Task: estimate the DFT-HSE06 result for Mg at the B position in h-BN (#194) (at the measured lattice, charge 0, spin 1/2, about C1 symmetry, nucleus: B with 3 N at 1.43 to 1.45 Å, 1.43 Å from the atom with the most spin).
Answer: ¹¹B quadrupolar coupling constant C_Q 3.61 MHz, asymmetry parameter of the electric-field-gradient (EFG) tensor 0.24, Voronoi atomic spin population ρ 0.006 electrons and s-orbital spin population in the atom's PAW sphere -0.002 electrons